Simulation summary

wurtzite gallium nitride (P6₃mc), In_Ga-Si_Ga pair, charge +1, C1 symmetry, local vibrational mode: the 6th highest of 7, in a phonon gap / DFT-r2SCAN / polar angle θ of the displacement relative to c (defect Si): 89 deg